First-principles data

Calculations on rhombohedral SnHfGe2 [R3m] with r2SCAN yield a density of states within about 0.4 eV of the Fermi energy of 0.153 states/eV per atom.
With AM05, we obtain for rhombohedral ordered In0.75Ga0.25As [R3m] a calculated E_gap (HOMO-LUMO) of 0.000 eV.
With PBE, we obtain for the (010) surface of ScCu3In2O6 [C2/m] (9.8 Å film) (remark: doubtful: it includes the strain energy of another functional's geometry) a surface energy γ of 0.8 J/m^2.
With LAK, we obtain for the neutral point defect V(Mo) (site 1 of 2) in orthorhombic NbWMo2Se8 [Pmm2] (24-atom supercell) a density of states within about 0.4 eV of the Fermi energy of 0.534 states/eV per atom.
Calculations on a free-standing 2D crystal of alpha-bismuth selenide (number of layers: 2) with PBE+D3(BJ) yield a cleavage energy Ecl of 0.4 J/m^2.
Calculations on the (010) surface of TiNbMo2 [Imm2] (8.8 Å film) with r2SCAN+rVV10 yield a work function of 4.6 eV.
With HSEsol, we obtain for orthorhombic ordered In0.5Al0.25Ga0.25P0.5As0.5 [Fmm2] a calculated widest gap in the density of states around EF of 1.409 eV and a calculated E_gap (HOMO-LUMO) of 1.409 eV.
Calculations on Cs2SnGeBr3Cl3 [Pmmm] with PBE+D3 yield an E_form of -1.5 eV/atom.